DFT results

- orthorhombic W2BiErO9 in Pnma, no. 62: vdW-DF3-opt2 formation energy -2.50 eV atom⁻¹